First-principles data

Within vdW-DF-C09, ordered Mg0.25Zn0.75O (space group P3m1) (-2.25% biaxial strain in the (10-10) plane, other dimensions held) is found to have an effective mass of electrons of 0.21 m0.
Within DFT-PBEsol, CdCa5O6 (space group Cm) (-1.5% uniaxial strain along [100]) is found to have an effective mass of electrons of 0.42 m0.
Within PW91, wurtzite tin carbide is found to have an effective mass of electrons of 0.08 m0.
Within TASK, Pb2SSe (space group P4/nmm) is found to have an effective mass of electrons of 0.20 m0.
In2BP2As (space group Imm2) was studied in WC (remark: doubtful: the gap is so narrow that the bands may be inverted), where its effective mass of electrons equals 0.27 m0.
Within PBE+D3(BJ), YPbPI2 (space group P-6m2) (at 2 GPa) is found to have an effective mass of electrons of 0.89 m0.
Within DFT (LDA), MoTe4Br (space group P-1) (at 4 GPa) (remark: doubtful) is found to have an effective mass of electrons of 0.33 m0.
Ga2InP3 (space group R3) (at 4.5 GPa) was studied in TASK, where its effective mass of electrons equals 0.20 m0.
anatase HfO2 (space group I41/amd) was studied in DFT-PBEsol, where its effective mass of electrons equals 0.58 m0.
Within DFT (r2SCAN), cesium hexachlorotitanate (space group Fm-3m) is found to have an effective mass of electrons of 3.08 m0.
Within PBE+D3(BJ), CaMgCd2Cl8 (space group P2/m) (+3.38% shear strain between [010] and [100]) is found to have an effective mass of electrons of 0.47 m0.
A 2D form of CdSnSe2 (+1.5% uniaxial strain along a shortest lattice vector) was studied in WC, where its effective mass of electrons equals 0.32 m0.
hexagonal cadmium telluride (space group P63mc) (+0.5% uniaxial strain along [1-100]) was studied in DFT (LDA), where its effective mass of electrons equals 0.06 m0. Experiment gives unstrained CdTe (F-43m) an electron mass of 0.11 m_e (density-of-states).
Within rVV10, ScGe2SbSe5 (space group P3m1) (remark: doubtful) is found to have an effective mass of electrons of 0.54 m0.
Within r2SCAN+SOC, TiSnPb2O6 (space group Fm-3m) (-2.25% biaxial strain in the (001) plane) is found to have an effective mass of electrons of 0.29 m0.
AgRb2SbO4 (space group P21/m) was studied in vdW-DF, where its effective mass of electrons equals 0.45 m0.
Within PBE+D2, ordered InSe0.75S0.25 (space group P3m1) is found to have an effective mass of electrons of 0.08 m0.
Zn4SSe2Te (space group P3m1) was studied in DFT-PBE (remark: doubtful: the gap is so narrow that the bands may be inverted), where its effective mass of electrons equals 0.10 m0.
Within DFT (r2SCAN), SrCaZr2O6 (space group Fm-3m) is found to have an effective mass of electrons of 0.52 m0.
SnTiBa2O6 (space group Pmm2) (-0.8% uniaxial strain along [001]) was studied in DFT (r2SCAN), where its effective mass of electrons equals 1.43 m0.
Within PBE+D3(BJ), Si2GeO6 (space group C222) (+2% biaxial strain in the (100) plane) is found to have an effective mass of electrons of 0.54 m0.
AgLi2F3 (space group P63/mcm) was studied in WC, where its effective mass of electrons equals 0.66 m0.
Within optB88-vdW, AlGaAsP (space group Pm) (-3% uniaxial strain along [010]) is found to have an effective mass of electrons of 0.31 m0.
Within DFT (LDA), TiSi5N8 (space group I-4) (remark: doubtful) is found to have an effective mass of electrons of 3.22 m0.
SnSiC2 (space group R3m) was studied in DFT-PBEsol, where its effective mass of electrons equals 0.31 m0.
ordered In0.5Ga0.5S (space group P-6m2) was studied in rSCAN, where its effective mass of electrons equals 0.18 m0.
CaYGaO4 (space group I4mm) was studied in DFT-PBE, where its effective mass of electrons equals 0.63 m0.
Hf2AlKO6 (space group P4/mmm) was studied in DFT (r2SCAN), where its effective mass of electrons equals 0.38 m0.
Al2GaSc3N6 (space group Amm2) (-1.2% biaxial strain in the (100) plane) was studied in DFT (r2SCAN), where its effective mass of electrons equals 0.64 m0.
barium hexafluorostannate (space group R-3) (+0.75% biaxial strain in the (0001) plane) was studied in DFT-PBE, where its effective mass of electrons equals 0.64 m0.
Within r2SCAN+D4, CeTh2O6 (space group Immm) (+1.6% uniaxial strain along [001], other dimensions held) (remark: doubtful) is found to have an effective mass of electrons of 6.86 m0.
Within optB86b-vdW, SnGeS3Se (space group P1) (+3% biaxial strain in the (001) plane) is found to have an effective mass of electrons of 0.36 m0.